Computed values

α-cristobalite SiO2(101) with 4.9 single silanols per nm², reaction O-W(NtBu)2(NMe2)* + H2S → O-W(NtBu)2(SH)* + HNMe2 (co-reactant's ligand exchange; following O-H* + W(NtBu)2(NMe2)2 → O-W(NtBu)2(NMe2)* + HNMe2; the grafted W is bonded to one O of the surface), 1.63 nm² cell
functional: transition-state theory on HSE06-D3(BJ)//r2SCAN+rVV10
remark: r2SCAN+rVV10 missed its lab check on barriers; a lower path may exist
log10 of the rate of crossing the barrier in s⁻¹ (from the gas at 1 Torr, per free site, 100 °C): -6.0
log10 of the rate of crossing the barrier in s⁻¹ (from the gas at 1 Torr, per free site, 200 °C): -4.2
log10 of the rate of crossing the barrier in s⁻¹ (from the gas at 1 Torr, per free site, 300 °C): -3.0
log10 of the rate of crossing the barrier in s⁻¹ (from the gas at 1 Torr, per free site, 400 °C): -2.1
log10 of the rate constant of crossing the barrier in s⁻¹ (from the adsorbed state, 100 °C): -2.4
log10 of the rate constant of crossing the barrier in s⁻¹ (from the adsorbed state, 200 °C): 0.7

uncovered monoclinic ZrO2 (-111), ligand transfer O* + CF4 → O-CF3* + F*, which hands F to a top Zr atom (originally bonded to 6 O), surface area of 1.33 nm² per cell
functional: transition-state theory on ωB97M-V//r2SCAN+rVV10
remark: not checked against measurements
log10 of the rate of crossing the barrier in s⁻¹ (from the gas at 1 Torr, per free site, 150 °C): -21.3
log10 of the rate of crossing the barrier in s⁻¹ (from the gas at 1 Torr, per free site, 250 °C): -16.8
log10 of the rate of crossing the barrier in s⁻¹ (from the gas at 1 Torr, per free site, 350 °C): -13.7
log10 of the rate constant of crossing the barrier in s⁻¹ (from the adsorbed state, 150 °C): -14.7
log10 of the rate constant of crossing the barrier in s⁻¹ (from the adsorbed state, 250 °C): -9.6
log10 of the rate constant of crossing the barrier in s⁻¹ (from the adsorbed state, 350 °C): -6.1